Simulation summary

formula & case & functional & remark & result \\
\hline
elementary step cyclo[C(CHO)CHCHCHCH]* + O* -> cyclo[C(CO)CHCHCHCH]* + OH* on the Rh(100) surface & - & harmonic transition-state theory on RPBE//rev-vdW-DF2 & - & log10 of the forward rate constant in s⁻¹ (200 °C, per site at unit coverages) 3.9; log10 of the forward rate constant in s⁻¹ (300 °C, per site at unit coverages) 5.4; log10 of the forward rate constant in s⁻¹ (400 °C, per site at unit coverages) 6.4; log10 of the backward rate constant in s⁻¹ (300 °C, per site at unit coverages) 2.7 \\
BH$_2$OC(CH$_3$)(CHC(CH$_3$)(O))(ads) → BHOC(CH$_3$)(CHC(CH$_3$)(O))(ads) + H(ads) on Mo(321) & - & harmonic transition-state theory on r²SCAN+rVV10//rev-vdW-DF2 & the same calculation in rev-vdW-DF2 missed its lab check on barriers; a lower, chelated state may have been missed & log10 of the forward rate constant in s⁻¹ (200 °C) 11.4; log10 of the forward rate constant in s⁻¹ (300 °C) 11.7; log10 of the forward rate constant in s⁻¹ (400 °C) 12.0 \\
B–H bond scission of BH* to B* + H* over Ir(100) & - & harmonic transition-state theory on rev-vdW-DF2 & this method missed its lab check on barriers; the saddle is mainly another motion than the bond's breaking & log10 of the forward rate constant in s⁻¹ (200 °C) 11.0; log10 of the forward rate constant in s⁻¹ (300 °C) 11.4; log10 of the forward rate constant in s⁻¹ (400 °C) 11.6; log10 of the backward rate constant in s⁻¹ (300 °C, per site at unit coverages) 7.4 \\
reaction HI* → H* + I* on Ru(0001) precovered with 1.3 PhEt per nm² & 1.59 nm² cell, PhEt: ethylbenzene & harmonic transition-state theory on rev-vdW-DF2 & this method missed its lab check on clean surfaces' barriers & log10 of the forward rate constant in s⁻¹ (200 °C) 11.0; log10 of the forward rate constant in s⁻¹ (300 °C) 11.4; log10 of the forward rate constant in s⁻¹ (400 °C) 11.6; log10 of the backward rate constant in s⁻¹ (300 °C, per site at unit coverages) -7.2 \\